rutile FeF2 (P42/mnm): theory against experiment

Formation energy. Calculations give -2.68 eV/atom with B3LYP, -1.951 eV/atom with DFT-LDA, -2.358 eV/atom with PET-OMATPES (a learned potential that was trained on r2SCAN), at its own relaxed structure and not DFT's, -2.614 eV/atom with PBE0, -2.395 eV/atom with r2SCAN+D4, -1.862 eV/atom with GGA-PBEsol, -2.595 eV/atom with r2SCANh, -1.904 eV/atom with GGA-PBE, -1.879 eV/atom with RPBE, -1.978 eV/atom with rev-vdW-DF2, -2.537 eV/atom with r2SCAN+U+rVV10, -2.369 eV/atom with r²SCAN, -2.604 eV/atom with HSE and -2.116 eV/atom with BEEF-vdW, with its ensemble's spread. Experiment gives -711.3 kJ/mol, or -2.457 eV/atom (formation enthalpy, 298 K), -705.8 kJ/mol, or -2.438 eV/atom (formation enthalpy, rutile type, 298 K) and -706 kJ/mol, or -2.44 eV/atom (formation enthalpy, 298 K).